tetragonal Ba3ZrHf2O9 (P4/mmm) ((001) plane strained biaxially by +1%, remaining dimensions unchanged) was studied in GGA-PBEsol, where its calculated smallest direct gap equals 3.417 eV.